First-principles data

Task: estimate the r²SCAN result for YMg6Zr (space group P-6m2, #187).
Answer: states at the Fermi level per eV per atom of its element (Y 4d) 1.58 and states at the Fermi level per eV per atom of its element (Zr 4d) 1.32

Task: estimate the r²SCAN result for CoPd5Pt6 (space group Immm, #71).
Answer: states at the Fermi level per eV per atom of its element (Co 3d) 0.82, states at the Fermi level per eV per atom of its element (Pd 4d) 1.05 and states at the Fermi level per eV per atom of its element (Pt 5d) 1.14

Task: estimate the r²SCAN result for Mg2Pt3Al9 (space group Cmcm, #63).
Answer: states at the Fermi level per eV per atom of its element (Pt 5d) 0.080 and states at the Fermi level per eV per atom of its element (Al 3p) 0.15

Q: What does r²SCAN give for Ba3AgIn2 (space group Cmmm)?
A: The states at the Fermi level per eV per atom of its element (Ba 5d) is 0.50, the states at the Fermi level per eV per atom of its element (Ag 4d) is 0.016, the states at the Fermi level per eV per atom of its element (In 5s) is 0.039 and the states at the Fermi level per eV per atom of its element (In 5p) is 0.45.

Task: estimate the r²SCAN result for D019 Mg3Sn.
Answer: states at the Fermi level per eV per atom of its element (Sn 5s) 0.042 and states at the Fermi level per eV per atom of its element (Sn 5p) 0.51

Q: What does r²SCAN give for Y2Pd3PtSi4 (space group P-4m2, #115)?
A: The states at the Fermi level per eV per atom of its element (Y 4d) is 0.64, the states at the Fermi level per eV per atom of its element (Pd 4d) is 0.22, the states at the Fermi level per eV per atom of its element (Pt 5d) is 0.49 and the states at the Fermi level per eV per atom of its element (Si 3p) is 0.34.

Q: What does r²SCAN give for AgTi4S8 (space group C2/m, #12)?
A: The states at the Fermi level per eV per atom of its element (Ag 4d) is 0.082, the states at the Fermi level per eV per atom of its element (Ti 3d) is 1.08 and the states at the Fermi level per eV per atom of its element (S 3p) is 0.11.

Task: estimate the r²SCAN result for CaZnGa2Al (space group I-4m2, #119).
Answer: states at the Fermi level per eV per atom of its element (Ca 3d) 0.21, states at the Fermi level per eV per atom of its element (Zn 3d) 0.009, states at the Fermi level per eV per atom of its element (Ga 4s) 0.013, states at the Fermi level per eV per atom of its element (Ga 4p) 0.22 and states at the Fermi level per eV per atom of its element (Al 3p) 0.098

Task: estimate the r²SCAN result for Nd3Ru2Ge2 (space group Pbcm, #57).
Answer: states at the Fermi level per eV per atom of its element (Nd 5d) 0.31, states at the Fermi level per eV per atom of its element (Ru 4d) 0.40, states at the Fermi level per eV per atom of its element (Ge 4s) 0.016 and states at the Fermi level per eV per atom of its element (Ge 4p) 0.22

Task: estimate the r²SCAN result for Cr2AlC MAX phase (space group P63/mmc).
Answer: states at the Fermi level per eV per atom of its element (Cr 3d) 0.78, states at the Fermi level per eV per atom of its element (Al 3p) 0.060 and states at the Fermi level per eV per atom of its element (C 2p) 0.081

Task: estimate the r²SCAN result for EuNi2As2 (space group I4/mmm).
Answer: states at the Fermi level per eV per atom of its element (Eu 5d) 0.39, states at the Fermi level per eV per atom of its element (Eu 4f) 0.77, states at the Fermi level per eV per atom of its element (Ni 3d) 0.55, states at the Fermi level per eV per atom of its element (As 4s) 0.033 and states at the Fermi level per eV per atom of its element (As 4p) 0.24

Task: estimate the r²SCAN result for CuGaAl6 (space group P4/mmm, #123).
Answer: states at the Fermi level per eV per atom of its element (Cu 3d) 0.14, states at the Fermi level per eV per atom of its element (Ga 4s) 0.083, states at the Fermi level per eV per atom of its element (Ga 4p) 0.33 and states at the Fermi level per eV per atom of its element (Al 3p) 0.25